We ran ωB97M-V//r2SCAN+rVV10 with a CCSD(T) cluster correction on the reaction O-H* + SiMe2(NMe2)2 → O-SiMe2(NMe2)* + HNMe2 (SiMe2(NMe2)2 = bis(dimethylamino)dimethylsilane) on methyl-functionalized amorphous SiO2 (model of SiOCH) with 2.8 Si-CH3/nm² and 1.4 OH/nm² (1.45 nm² surface unit cell) (remark: r2SCAN+rVV10 missed its lab check on barriers; one patch of a glass that a learned potential made; the slab may have a lower form) and found that its ΔETS (vs. separated reactants) is -0.41 eV.

When the reaction [C2H5S]* + Hf(NMe2)4 → NMe2* + [C2H5S]Hf(NMe2)3 (Hf(NMe2)4 = tetrakis(dimethylamido)hafnium) at a full inhibitor layer of ethanethiol (bound by EtSH → C2H5S* + ½ H2; 6.3 per nm²), less one molecule per cell, on bare Ru(0001) slab (1.57 nm² surface unit cell) is calculated with rev-vdW-DF2//r2SCAN+rVV10 (remark: not checked against measurements; from a constrained structure, not a true saddle), the ΔETS (vs. separated reactants) is 3.10 eV and the activation energy from the adsorbed state is 3.65 eV.

When the reaction [CH3S]* + MoO2Cl2 → Cl* + [CH3S]MoO2Cl at a full inhibitor layer of methanethiol (bound by MeSH → CH3S* + ½ H2; 7.8 per nm²) on bare Mo(110) slab (1.54 nm² surface unit cell) is calculated with r2SCAN+rVV10 (remark: not checked against measurements; an unconfirmed saddle), the ΔETS (vs. separated reactants) is 0.74 eV.

When the reaction Mo(MeCp)(CO)2(NO) → O* + C8H7MoNO2* (Mo(MeCp)(CO)2(NO) = dicarbonyl(methylcyclopentadienyl)(nitrosyl)molybdenum) at a full inhibitor layer of bis(dimethylamino)dimethylsilane (bound by SiMe2(NMe2)2 → SiC4H12N* + C2H6N*; 1.1 per nm²) on pristine TiN(100) (1.78 nm² surface unit cell) is calculated with r2SCAN+rVV10 (remark: not checked against measurements; its electronic state is in doubt; the top may be a constrained point on the way into the layer), the ΔETS (vs. separated reactants) is -0.46 eV and the change in transition-state energy on inhibition, inhibited minus uninhibited, most favourable site on each surface is 2.05 eV.